First-principles data

When CrVO4-type titanium(III) phosphate is calculated with HSE06, the heat of formation is -2.75 eV per atom.
When cubic ruthenium ditelluride is calculated with optB86b-vdW, the heat of formation is -0.31 eV per atom. When RuTe2 (Pa-3) is measured, the formation enthalpy is -179 kJ/mol (pyrite type, 298 K).